First-principles data

We ran GGA-PBE on Ga_i^{×} in Al5GaN6 (Cm) (vs. pure elements, 36 atoms/cell) and found that its formation energy is 9.5 eV.